adsorbate-free β-Ga2O3(010), surface Ga atom (bonded to 4 O, and to C of the adsorbate; 0.3 Å above the adsorbate-free surface's top heavy atom) beside reacted hexafluorobutadiene (split into F (on Ga) and C4F5 (on Ga and O)), θ = 0.73 nm⁻² by r2SCAN+rVV10 (remark: the surface is metastable, as it has a lower form; other products may be lower) => minimum bond distance r_min(Ga–O) 1.90 Å, longest Ga-O bond distance 2.16 Å, Ga–C bond length to the adsorbate 2.05 Å